a-Al2O3 functionalized with OH at 7.2 groups/nm², surface Al atom (bonded to 6 O; 3.6 Å below the adsorbate-free surface's top heavy atom) beside reacted F2 (split into 2 × F (on Al)), θ = 0.90 nm⁻² by r2SCAN ΔSCF on r2SCAN+rVV10 geometries (remark: its lab check passed, but had no case like this; one small patch, and a learned potential made the glass; the surface is metastable, as it has a lower form; other products may be lower) -> core-level Al 2p3/2 binding-energy shift (relative to the substrate's own line) 0.32 eV, initial-state part of the Al 2p3/2 shift (relative to the substrate's own line) 0.14 eV, final-state (screening) part of the Al 2p3/2 shift (relative to the substrate's own line) 0.18 eV
bare RuAl(110), surface Al atom (bonded to 6 Ru and 3 Al, and to O of the adsorbate; level with the adsorbate-free surface's top heavy atom) beside adsorbed atomic O, coverage 1.00 per nm² by r2SCAN ΔSCF on r2SCAN+rVV10 geometries (remark: its lab check passed, but had no case like this) -> core-level Al 2p3/2 binding-energy shift (relative to the substrate's own line) 0.38 eV, initial-state part of the Al 2p3/2 shift (relative to the substrate's own line) 0.37 eV, final-state (screening) part of the Al 2p3/2 shift (relative to the substrate's own line) 0.01 eV
bare, unpassivated (110) NiAl, surface Al atom (bonded to 6 Ni and 3 Al, and to Cl of the adsorbate; 0.2 Å above the adsorbate-free surface's top heavy atom) beside reacted GaCl3 (split into Cl2Ga (on Al and Ni) and Cl (on Al and Ni)), θ = 1.08 nm⁻² by RPBE ΔSCF on r2SCAN+rVV10 geometries (remark: its lab check passed, but had no case like this; other products may be lower) -> core-level Al 2p3/2 binding-energy shift (relative to the substrate's own line) 0.49 eV
SiO2(101) (α-cristobalite, 4.9 Si–CH3 nm⁻²), Al atom (bonded to 2 C and Cl, and to O of the surface) of intact adsorbed AlMe2Cl, θ = 0.61 nm⁻² by PBEsol ΔSCF on r2SCAN+rVV10 geometries (remark: not checked against measurements) -> core-level Al 2p3/2 binding-energy shift (relative to Al bonded to 2 C and Cl in gaseous AlMe2Cl) -2.07 eV
bare, unpassivated (10-10) AlN, surface Al atom (bonded to 3 N, and to N of the adsorbate; level with the adsorbate-free surface's top heavy atom; one of 2 alike) beside intact adsorbed SiH(NMe2)3, θ = 1.08 nm⁻² by HSE06 ΔSCF on r2SCAN+rVV10 geometries (remark: its lab check passed, but had no case like this; at best metastable, as a reacted form is lower) -> core-level Al 2p3/2 binding-energy shift (relative to the substrate's own line) 0.48 eV